Calculated properties

Crystal; Symmetry; System; expt.; Method; Remark; Result
K3Ag2GaSe4; #14; temperature: 300; -; Boltzmann equation in PET-MAD, on a structure that the potential relaxed and DFT didn't; -; "mean lattice thermal conductivity at 300 K by the Boltzmann equation in a learned potential 0.34 W/(m K); lattice thermal conductivity in its best direction at 300 K by the Boltzmann equation in a learned potential 0.40 W/(m K); lattice thermal conductivity in its worst direction at 300 K by the Boltzmann equation in a learned potential 0.30 W/(m K); ratio of the best direction's lattice thermal conductivity to the worst's at 300 K by the Boltzmann equation in a learned potential 1.32; mean lattice thermal conductivity with one isotope of each element at 300 K by the Boltzmann equation in a learned potential 0.34 W/(m K); mean width of the phonons, as a share of their frequency, at 300 K by the Boltzmann equation in a learned potential 6.73 %"
NdPdSb2; #129; -; -; r2SCAN, from the Fermi surface; -; mean plasma frequency 3.83 eV
YSbO4; #15; wavelength: 193, thickness: 1000, diameter: 30, bias: 2, gap: HSE06, bands: semilocal; -; a photodiode's simulation (drift-diffusion, with HSE06's gap and AMSET on r2SCAN's bands); -; "photodiode bandwidth 14.49 GHz; quantum efficiency at 193 nm 100 %; bandwidth-efficiency product 14.49 GHz; saturation current density 2068.2 A/cm²"
InGa2AlBi2Sb2; #160; -; -; DFT (r2SCAN); -; net magnetic moment 0.00 μB/atom
ScAl19N18; P3m1; -; -; DFT (r2SCAN); -; "width of the clear window above the lowest plasmon 0.00 eV; width of the hyperbolic range of photon energy 0.52 eV; chroma C* 8; lightness L* 46; redness a* -1; yellowness b* 8"
NbVO5; #14; -; -; r2SCAN+U+rVV10; -; volume 15.8 Å³/atom
Ho6WN6F6; R-3; -; -; hybrid DFT (HSE06); 4f levels left out; theoretical band gap 2.95 eV
ZrNH; #62; -; -; HSE06 with spin-orbit coupling where it matters, at 300 K; -; density-of-states mass of the holes in HSE06 0.41 mₑ
CaMg2Se3; P-3m1; -; -; DD-RSH-CAM with spin-orbit coupling; -; theoretical excess of the least direct gap over the band gap by DD-RSH-CAM 0.31 eV
gallium oxide (Ga2O3); #206; -; Ga2O3 (β, C2/m): smallest direct gap = 4.9 eV (ARPES); hybrid DFT (HSE06); -; theoretical least direct gap 4.44 eV
TmBiO3; #148; -; -; hybrid DFT (HSE06); 4f moments left out; net magnetic moment 0.00 μB/atom
FeSb2; Pnnm; (101) surface; -; DFT (r2SCAN); -; work function 4.68 eV